Calculated properties

cubic AlAs, point defect Co_Al, -1 charge state with 3 unpaired e⁻ by r2SCAN meta-GGA => isotropic on-site force constant of Co 8.9 eV/Å²
zincblende InP, point defect Co_In, -1 charge state with 3 unpaired e⁻ by DFT (PBEsol) => isotropic on-site force constant of Co 10.0 eV/Å²